tetragonal Ra$_{2}$SrMoO$_{6}$ [I4/m] by r²SCAN+U, harmonic -> Sr-projected mean phonon frequency from r2SCAN+U 168 cm^-1